First-principles data

| compound | space group | system | method | result |
|---|---|---|---|---|
| chalcopyrite BeSnAs2 | I-42d | - | r²SCAN | density 5.18 g/cm³; energy above competing phases -73 meV/atom; cohesive energy 3.45 eV/atom |
| fully lithiated graphite (LiC6) | - | wavelength: 633, thickness: 10 | r2SCAN, for the best-conducting or the mean polarisation | energy of the lowest plasmon for the best-conducting or the mean polarisation 2.82 eV |